ZnIn2Se4 (R3m) by r2SCAN+D3(BJ) (remark: without LO-TO splitting) -> highest phonon wavenumber at q = 0 (without LO–TO splitting) 244 cm-1